DFT results

A nanosheet of indium monotelluride (P6_3/mmc, hexagonal) (1-layer) was studied in DFT (LDA), where its EA equals 4.0 eV. The (010) surface of TaVF (Cm) (4.6 Å film) was studied in DFT (LDA), where its mean distance to the closest neighbouring atom equals 2.066 angstrom, its geometric slab thickness excluding atomic radii equals 4.358 angstrom and its shortest interatomic distance equals 2.001 angstrom. zinc blende cadmium(II) oxide(110) surface (film 7.2 angstroms in thickness) was studied in PBE+D3 (remark: doubtful: it includes the strain energy of another functional's geometry), where its surface formation energy equals 1.0 J m⁻². In the lab, CdO (Fm-3m) shows a mean surface energy of 0.5 J/m² (rough surface enthalpy from heat of dissolution of powder, heat of solution calorimetry). Within SevenNet-l3i5+D3(BJ) (machine-learned potential), Hf2SnS6 (C2/m, monoclinic) is found to have a formation energy of -1.3 eV atom⁻¹. Within DFT-PBEsol, a (10-10)-cut slab of silicon dioxide (approximately 7 Å thick, with S on the outermost O sites) is found to have an IP of 6.6 eV. Within SevenNet-l3i5 (machine-learned potential), a neutral Al-on-Sb antisite in In3AlN3Sb (Pmm2) (32-atom cell, from the pure elements) is found to have a formation energy of 0.6 eV. Co6Pd(100) surface (C2/m, monoclinic) (film 7.8 angstroms in thickness) was studied in DFT-PBEsol, where its surface formation energy equals 2.9 J m⁻². Within DFT-PBE, a neutral O interstitial in Nb2WCN2 (P3m1) (24-atom cell) is found to have a DOS near EF (about ±0.4 eV) of 0.195 states/eV per atom. Within PBE+D3(BJ), In3GaSe2S2 (P3m1) is found to have an arithmetic mean of the Voigt and Reuss shear moduli of 15.89 GPa, an isotropic Young's modulus in the Voigt–Reuss–Hill (VRH) scheme of 40.24 GPa, a second-order elastic constant C11 of 74.04 GPa and a second-order elastic constant C12 of 23.28 GPa. zinc germanium nitride(11-20) surface (R3m, rhombohedral) (film 9.7 angstroms in thickness) was studied in r2SCANh, where its computed Eg equals 1.1 eV. Experimentally, bulk ZnGeN2 (Pna21) has a band gap of 3.3 eV (approximate value). Within DFT-PBE, HfTi2N3 (Immm, orthorhombic) is found to have a DOS near EF (about ±0.2 eV) of 0.419 states/eV per atom.